Computed values

## SnIn3AgAu (Pmm2)
HISS results
min. optical phonon freq. at Γ (imag. as negative): 48.92 cm^-1

## NiIrTa (P63/mmc)
PET-OMat-S (machine-learned potential) results
Hill-averaged shear modulus G_H: 83.17 GPa
Young's modulus E in the Hill approximation: 225.7 GPa
elastic stiffness coefficient c11: 403.3 GPa
elastic stiffness coefficient c12: 280.0 GPa
elastic stiffness coefficient c13: 124.7 GPa
elastic stiffness coefficient c33: 504.2 GPa

## TeO2 (Fdd2)
HSE results
theoretical energy band gap: 4.5 eV
experiment: TeO2 (α, P41212): optical gap 3.75 eV

## AlGaIn3N5 (R3m)
HSE results
theoretical min. direct gap: 1.300 eV